First-principles data

With SevenNet-l3i5 (machine-learned potential), we obtain for ScInAlN3 (space group C2/m) (-1.2% biaxial strain in the (100) plane) a volume per atom of 11 A^3/atom.
With HSE06@PBE, we obtain for ordered Ge0.125Si0.875 (space group No. 215) ([111] axis strained uniaxially by +2%) a calculated lowest direct bandgap of 0.895 eV.